RuSi (space group Pm-3m), in shear on (110) along [001], other stresses relaxed | r2SCAN (remark: past the first instability in r2SCAN) | relative volume change at 35% shear strain: 7.4 %
Mo3Al (space group Pm-3n), dissolved Zn, rich limits set by the pure elements or spontaneous vacancies, ignoring other compounds | PBEsol on r2SCAN geometries (remark: the same calculation in r2SCAN missed its lab check; this route is in doubt) | activation energy for Mo-vacancy-mediated diffusion at equilibrium under Mo-rich conditions, referenced to the most stable site: 7.59 eV | activation energy for Mo-vacancy-mediated diffusion at equilibrium under Al-rich conditions, referenced to the most stable site: 6.00 eV